{"formula": "monoclinic Ba4InI3", "sg": "No. 13", "xc": "r²SCAN+rVV10", "maximum local magnetic moment [Bohr magnetons]": 0.11, "saturation magnetization [T]": 0.01, "magnitude of the spin polarization at the Fermi level [%]": 42, "lowest energy among non-FM spin configurations, referenced to FM [meV per magnetic atom]": 6}
{"formula": "monoclinic Gd8TaNb7O32", "sg": "No. 5", "xc": "DFT (r2SCAN)", "remark": "the magnetic order is undecided", "maximum local magnetic moment [Bohr magnetons]": 6.88, "saturation magnetization [T]": 0.00, "lowest energy among non-FM spin configurations, referenced to FM [meV per magnetic atom]": -1}
{"formula": "tetragonal CaB4", "sg": "No. 127", "xc": "DFT (r2SCAN)", "magnetic moment per atom [μ_B/atom]": 0.00}
{"formula": "(001) tetragonal Cr3MnAl2 surface", "sg": "No. 99", "xc": "RPBE", "H adsorption energy (RPBE) [eV]": -0.27}
{"formula": "tetragonal FeCuAl", "sg": "No. 129", "xc": "DFT (r2SCAN)", "volume per atom [Å^3/atom]": 12.3}
{"formula": "monoclinic Sn3WO6", "sg": "No. 15", "xc": "a search for surface states (r²SCAN)", "computed energy range of the band gap covered by surface states [eV]": 0.00, "computed in-gap extent of occupied surface states above the bulk VBM [eV]": 0.00, "computed band gap narrowing due to unoccupied surface states [eV]": 0.00}
{"formula": "orthorhombic TcCo2Ga8", "sg": "No. 65", "xc": "a learned potential, on slabs that it relaxed and DFT didn't", "weighted surface energy ⟨γ⟩ from the Wulff construction (slabs optimised with an ML potential, not with DFT) [J m⁻²]": 1.49, "relative area of the predominant {hkl} family on the equilibrium crystal shape (ECS), from MLIP-optimized slabs without DFT reoptimization [%]": 17, "Wulff shape flatness (MLIP-relaxed slabs, no DFT relaxation)": 1.028, "elongation of the equilibrium crystal shape from slabs relaxed with a machine-learned potential rather than DFT": 1.06, "Wulff particle sphericity Ψ (surface slabs relaxed by a machine-learning force field, not DFT)": 0.97}
{"formula": "monoclinic Ca3Al2As4", "sg": "No. 15", "xc": "DFT (PBEsol)", "modulus of elasticity in shear [GPa]": 32, "Young's modulus (Y) [GPa]": 80}
{"formula": "A15 Ta3Sb", "xc": "DFT (r2SCAN)", "bulk elastic modulus [GPa]": 199}
{"formula": "triclinic Bi3InTa4O16", "sg": "No. 1", "xc": "hybrid DFT (HSE06)", "computed electronic band gap [eV]": 4.19}
{"formula": "rhombohedral Zn2FeAl3O8", "sg": "No. 166", "xc": "DFT (r2SCAN)", "formation energy [eV per atom]": -2.58}
{"formula": "orthorhombic ScTi", "sg": "No. 57", "case": "nonmagnetic calculation", "xc": "r²SCAN+rVV10", "formation energy [eV per atom]": 0.06}
{"formula": "(121) tetragonal Cu4Ag surface", "sg": "No. 87", "xc": "DFT (r2SCAN)", "work function Φ [eV]": 4.72}
{"formula": "(012) orthorhombic ThNbGe2 surface", "sg": "No. 62", "xc": "r²SCAN+rVV10", "work function Φ [eV]": 3.84}
{"formula": "rhombohedral La3Pd4", "sg": "No. 148", "xc": "r²SCAN+rVV10", "ρ [g cm⁻³]": 8.66, "energy above the convex hull of competing phases [meV/atom]": 6, "E_coh per atom [eV per atom]": 5.19, "density of states at the Fermi level [per eV per atom]": 0.59}
{"formula": "AgCd2AlSe4", "sg": "I-42m", "xc": "r²SCAN+rVV10", "formation energy [eV per atom]": -0.72}
{"formula": "(112) tetragonal AgZn2GaO4 surface", "sg": "No. 121", "xc": "DFT (r2SCAN)", "surface energy σ [J m⁻²]": 1.14}
{"formula": "Ni15RhSi8O32", "sg": "P-1", "case": "(11-1) surface, another cut", "xc": "r²SCAN+U", "surface energy σ [J m⁻²]": 2.03}
{"formula": "(100) orthorhombic Ga16Al16As31P surface", "sg": "No. 42", "xc": "DFT (r2SCAN)", "surface energy σ [J m⁻²]": 0.79}
{"formula": "famatinite Cu3SbS4", "sg": "I-42m", "xc": "DFT (r2SCAN)", "ρ [g cm⁻³]": 4.72, "energy above the convex hull of competing phases [meV/atom]": 15, "E_coh per atom [eV per atom]": 3.57, "measured": "density 4.635 g/cm³ (famatinite, 300 K)"}
{"formula": "(311) cubic MoZn7 surface", "sg": "No. 225", "xc": "DFT (r2SCAN)", "surface energy σ [J m⁻²]": 1.35}
{"formula": "(0001) trigonal InSiSe3 surface", "sg": "No. 162", "xc": "DD-RSH-CAM, as a correction to r²SCAN+rVV10", "DD-RSH-CAM ionization potential [eV]": 6.45, "electron affinity (EA) from the DD-RSH-CAM hybrid functional [eV]": 4.55}
{"formula": "hexagonal ZrCoGa", "sg": "No. 189", "xc": "r²SCAN+rVV10", "volume per atom [Å^3/atom]": 15.3}
{"formula": "tetragonal V5SiC2", "sg": "No. 140", "case": "fluorine at an interstitial site (F_i)", "xc": "DFT (r2SCAN)", "binding energy of an extra fluorine atom to the host lattice [eV]": 0.43, "relaxation volume of one F interstitial [Å^3]": 9.8, "net cell magnetic moment change ΔM for one added F atom [Bohr magnetons]": 0.00}